rhombohedral Zr₆Ta₂NbC₂N₇ in No. 160 by r2SCAN meta-GGA => mass density 8.89 g/cm^3, ΔE vs. competing phases 41 meV per atom, energy of cohesion 7.41 eV atom⁻¹, DOS(E_F) 0.27 per eV per atom
SnGeSe2 in Pmc21 by r2SCAN+rVV10 => mass density 5.73 g/cm^3, ΔE vs. competing phases 21 meV per atom, energy of cohesion 3.57 eV atom⁻¹
hexagonal MnRu₄AlB₂ in No. 187 by r2SCAN meta-GGA => mass density 8.77 g/cm^3, ΔE vs. competing phases 189 meV per atom, energy of cohesion 5.78 eV atom⁻¹, DOS(E_F) 0.65 per eV per atom
monoclinic Bi₂CoSnO₆ in No. 14 by r2SCAN+U+rVV10 => mass density 8.74 g/cm^3, ΔE vs. competing phases 41 meV per atom